TiRuNiIr (space group P4mm)
functional: LAK
density of states within about 0.2 eV of the Fermi energy: 0.862 states/eV per atom
average Fermi velocity: 2.418 10⁵ m/s

NaH2N (space group I-4), at 2 GPa
functional: optB88-vdW
electron effective mass: 0.45 m0

In4Al2As3Sb3 (space group Cm), on the lattice of In4Al2P3Sb3
functional: r²SCAN
theoretical min. direct gap: 0.389 eV

Zn2InGa3O8 (space group R-3m), on the lattice of Zn2InAl3O8
functional: LDA
electron effective mass: 0.26 m0

Y6ScInN8 (space group C2/m)
functional: PBE
electron effective mass: 0.26 m0

CaCuOS (space group Pmmm)
functional: PBEsol
atomic volume: 16.3 Å3/atom

Mg2CdCaS4 (space group Cm)
functional: PBEsol
electron effective mass: 0.25 m0

CuAsF4 (space group R-3m), on the lattice of CuSbF4
functional: HSE03
theoretical min. direct gap: 1.809 eV